Simulation summary

## AlNi6Nb [P4/mmm]
DFT-r2SCAN results
ħω_p: 2.24 eV
square root of the mean-square Fermi velocity: 3.81 ×10⁵ m/s
resistivity–mean free path product (ρλ): 41.4 ×10⁻¹⁶ Ω m²
minimum unscreened plasma frequency: 2.00 eV
plasma frequency along the direction where it is highest: 2.36 eV
ρλ product along the best axis: 38.0 ×10⁻¹⁶ Ω m²

## LaNiRhIn2 [P4/nmm]
DFT-r2SCAN results
ħω_p: 3.53 eV
square root of the mean-square Fermi velocity: 4.19 ×10⁵ m/s
resistivity–mean free path product (ρλ): 17.9 ×10⁻¹⁶ Ω m²
minimum unscreened plasma frequency: 2.98 eV
plasma frequency along the direction where it is highest: 3.77 eV
ρλ product along the best axis: 15.6 ×10⁻¹⁶ Ω m²

## Mn2NbHf [P4/mmm]
DFT-r2SCAN results
ħω_p: 2.86 eV
square root of the mean-square Fermi velocity: 3.19 ×10⁵ m/s
resistivity–mean free path product (ρλ): 21.9 ×10⁻¹⁶ Ω m²
minimum unscreened plasma frequency: 2.02 eV
plasma frequency along the direction where it is highest: 3.20 eV
ρλ product along the best axis: 18.7 ×10⁻¹⁶ Ω m²

## InZn3Sr2 [Cm]
DFT-r2SCAN results
ħω_p: 3.50 eV
square root of the mean-square Fermi velocity: 5.15 ×10⁵ m/s
resistivity–mean free path product (ρλ): 23.7 ×10⁻¹⁶ Ω m²
minimum unscreened plasma frequency: 2.64 eV
plasma frequency along the direction where it is highest: 4.11 eV
ρλ product along the best axis: 17.5 ×10⁻¹⁶ Ω m²